According to optB88-vdW//rev-vdW-DF2, the reaction MoCp(CO)2(NO)* → MoCp(CO)(NO)* + CO* on Mo(111) (remark: this method puts whole depositions too far uphill) has a reaction energy (each species adsorbed separately) of -0.26 eV.
According to r²SCAN+rVV10//rev-vdW-DF2, the reaction C2* → 2 C* on Ru(0001) precovered with 11.8 F per nm² (1.02 nm² cell) (remark: not checked against measurements; the layer rearranges into a higher form than its reference, and a lower one may exist) has a reaction energy (each species adsorbed separately) of 0.06 eV.